According to r2SCAN, VZn3 on GaN(0001) has an energy per unit interface area of 1.15 J/m^2.
According to r2SCAN, H interstitial at the B-type CoSi₂(111)/Si(111) interface (1.95 x 10^14 cm^-2) (remark: a lone dopant may differ; an idealized interface; this method failed its lab check) has an electron SBH of 0.69 eV and a barrier height for hole injection from the contact of 0.09 eV.
At the r²SCAN+rVV10 level, WS₂ monolayer on a Zn (10-10) electrode shows a change in vacuum level upon adsorption of the 2D material of 0.125 eV.
At the r²SCAN+rVV10 with HSE06 band edges level, rhombohedral KPrO₂ (0001) on a trigonal ZrS₂ (0001) substrate (remark: 4f levels left out) shows a barrier height for holes going from KPrO₂ to ZrS₂ of 0.69 eV and a barrier height for electrons going from ZrS₂ to KPrO₂ of 4.04 eV.
According to r²SCAN with HSE06 band edges, the Pt/Ga₂AsP (001) interface (remark: this method failed a lab check: a barrier's change between two contacts on one III–V crystal; this method failed a lab check: a barrier's change between two nitrides or other such compounds on Si or Ge) has a barrier height ΦBn of 1.23 eV and a barrier height ΦBp of 0.58 eV.
At the r2SCAN level, Mn3Lu on amorphous Al2O3 (remark: a learned potential made the glass; this method failed a lab check: effective work function on HfO₂) shows an eWF of 3.585 eV.
According to HSE06, tetragonal ZnGeAs₂ (110) on a tetragonal InGaP₂ (100) [zincblende (110)] substrate (remark: not checked against measurements) has a barrier height for holes going from ZnGeAs₂ to InGaP₂ of 0.45 eV and a barrier height for electrons going from InGaP₂ to ZnGeAs₂ of -0.30 eV.
According to r²SCAN+rVV10, cubic Si (110) on a monoclinic Bi₂In₄S₉ (100) substrate has a work of separation of 0.96 J/m^2, a shortest nearest-neighbor distance across the interface of 2.19 Å and an interface dipole Δ of 0.13 eV.
At the HSE06 + SOC level, the GaSb/Al₀.₅Ga₀.₅As₀.₁₂₅Sb₀.₈₇₅ heterojunction on a (001) GaSb substrate shows a barrier height for electrons going from GaSb to Al₀.₅Ga₀.₅As₀.₁₂₅Sb₀.₈₇₅ of 0.278 eV, a barrier height for holes going from GaSb to Al₀.₅Ga₀.₅As₀.₁₂₅Sb₀.₈₇₅ of 0.270 eV, a calculated bandgap of GaSb of 0.589 eV and a calculated bandgap of Al₀.₅Ga₀.₅As₀.₁₂₅Sb₀.₈₇₅ of 1.138 eV.
According to r²SCAN+rVV10, pyrochlore-type La₂Zr₂O₇ (110) on a CaF2-type NiSi₂ (110) substrate (remark: this method missed its lab check) has a total (electronic + ionic) dielectric constant of the film's bulk phase along the interface normal of 28.1 and a bulk ε∞ of the film material along the surface normal of 4.48.
According to r2SCAN, interstitial hydrogen segregated at the Sc₃Si₅(11-20)/Si(001) interface (1.12 x 10^14 cm^-2) (remark: an idealized interface; this method failed its lab check) has an energy difference, interstitial in the Si interior minus principal interface site of 1.64 eV, an interstitial site energy at the interface, referenced to the main interface site of 0.00 eV, a ΔE(X_Si, interface) vs. main interface site of 0.17 eV and an E(interstitial in Sc₃Si₅ bulk) − E(main interface site) of 0.08 eV.
At the r²SCAN+rVV10 level, P63/mmc Ti(0001) on I-42m Zr3GeO8(101) (remark: this method failed a lab check: work of separation) shows a work of separation of 3.21 J/m^2.